tetragonal Br5 Cd2 Cs3 I2 (I4/mmm) by DFT-HSE06 -> computed bandgap 2.48 eV
cubic Ga2 Li1 Pt1 (Fm3̄m), compare: mixture by RPBE against the same mixture -> E_RPBE(compound) − E_RPBE(competing-phase mixture) 13 meV/atom
tetragonal Al3 Li1 (P4/mmm) by DFT-r2SCAN -> cell volume per atom 16.3 Å3/atom
orthorhombic bismuth metasilicate (Cmc2₁) by DFT-r2SCAN -> largest principal effective mass of holes 5.28 m_0, separation ΔE between the top valence band and the next lower band at the hole band edge 0.57 eV, minimum energy separation to the next conduction band for states near the CBM 0.92 eV, smallest separation ΔE_min to the next band for near-edge hole states 0.44 eV
orthorhombic Ba1 H8 Ir1 Mg2 (Pmmm) by DFT-r2SCAN -> ΔHf -0.45 eV/atom
rhombohedral B1 Br2 In1 O3 Zn2 (R3) by DFT-r2SCAN -> magnetic moment per atom 0.00 μB/atom
HgCrO4 (P21/c) by r2SCAN+rVV10 -> mass per unit volume 6.37 g/cm³, energy relative to competing phases -39 meV/atom, atomization energy per atom 4.00 eV/atom [measured: density 6.14 g/cm³]
tetragonal O16 P4 Sr7 Ti9 (P4/mmm) by DFT-r2SCAN -> lowest Drude plasma frequency in any crystal direction 0.35 eV, maximum plasma frequency over all directions 2.51 eV, Fermi velocity (RMS average) 2.71 10⁵ m/s, bulk resistivity times mean free path, ρ0λ 34.2 10⁻¹⁶ Ω m², resistivity times electron mean free path along the axis where the product is smallest 23.3 10⁻¹⁶ Ω m², ρ × λ (worst-case axis) 589.1 10⁻¹⁶ Ω m²